At the r2SCAN level, AuBa<sub>2</sub>Ge (Cmcm) shows an imaginary part of the interband dielectric function at 3 eV of 7.4 and an imaginary part of the interband dielectric function at 5 eV of 6.1.
At the r2SCAN level, PdTeSe (P2<sub>1</sub>/m) shows an imaginary part of the interband dielectric function at 3 eV of 7.9 and an imaginary part of the interband dielectric function at 5 eV of 2.8.
According to r2SCAN, NiV2Se4 (C2/m) has an imaginary part of the interband dielectric function at 3 eV of 11 and an imaginary part of the interband dielectric function at 5 eV of 7.7.
At the r2SCAN level, AlZn<sub>2</sub>Au<sub>4</sub>Y (R-3m) shows an imaginary part of the interband dielectric function at 0.5 eV of 69, an imaginary part of the interband dielectric function at 0.75 eV of 62, an imaginary part of the interband dielectric function at 1 eV of 46, an imaginary part of the interband dielectric function at 1.25 eV of 37, an imaginary part of the interband dielectric function at 1.5 eV of 23 and an imaginary part of the interband dielectric function at 2 eV of 15.
According to r2SCAN, RhPd (P3m1) has an imaginary part of the interband dielectric function at 0.5 eV of 208, an imaginary part of the interband dielectric function at 0.75 eV of 132, an imaginary part of the interband dielectric function at 1 eV of 71, an imaginary part of the interband dielectric function at 1.25 eV of 50, an imaginary part of the interband dielectric function at 1.5 eV of 38 and an imaginary part of the interband dielectric function at 2 eV of 25.
At the r2SCAN level, ZnMoTi<sub>3</sub> (Cmcm) shows an imaginary part of the interband dielectric function at 3 eV of 20 and an imaginary part of the interband dielectric function at 5 eV of 7.7.
According to r2SCAN, CuPd<sub>6</sub>La<sub>2</sub> (C2/m) has an imaginary part of the interband dielectric function at 0.5 eV of 39, an imaginary part of the interband dielectric function at 0.75 eV of 35, an imaginary part of the interband dielectric function at 1 eV of 31, an imaginary part of the interband dielectric function at 1.25 eV of 22, an imaginary part of the interband dielectric function at 1.5 eV of 21 and an imaginary part of the interband dielectric function at 2 eV of 20.
At the r2SCAN level, CuPd<sub>2</sub>Hf<sub>3</sub> (P4/mmm) shows an imaginary part of the interband dielectric function at 3 eV of 4.5 and an imaginary part of the interband dielectric function at 5 eV of 11.